DFT (r2SCAN) predicts that cuprite-type Ag2O (Pn-3m) has an elastic constant C11 of 84.89 GPa, an elastic constant C12 of 83.59 GPa and an elastic constant C44 of -1.70 GPa. GFN1-xTB (tight binding) gives CuAu-ordered GaP₀.₅As₀.₅ a volume of 23.2 Å³/atom. PBE+U predicts that Fe₂Cs₂As₂O₇ (Imm2) has a formation enthalpy of -1.83 eV/atom. DFT-PBE predicts that the Ti-Mg compound TiMg (P6̄m2) has a density of states within about 0.2 eV of the Fermi energy of 1.168 states/eV per atom, a mean carrier speed at the Fermi energy of 2.545 10⁵ m/s and a relative energy E_rel vs. the CuPt-type polymorph of 23.65 meV/atom.